gas-phase ion-pair formation e⁻ + Hmmp → (CH3)2COH⁺ + CH2OMe⁻ (rearranged) + e⁻, parent molecule: 1-methoxy-2-methyl-2-propanol; ωB97M-V//ωB97X-D3(BJ) (remark: not checked against measurements); thermochemical threshold at 0 K 7.80 eV
low-density amorphous InGaZnO4 (5.24 g/cm³), Zn atom (bonded to 4 O; 2.61 Å from the defect) at an O vacancy (charge 0; the missing O was bonded to 1 In, 1 Ga and 1 Zn; nearest metals Zn at 1.6 Å, Ga at 1.8 Å, In at 2.5 Å, Zn at 2.6 Å and In at 3.1 Å); LAK on r2SCAN geometries (remark: such values missed their lab check; a learned potential made the glass); C_Q(⁶⁷Zn) 9.2 MHz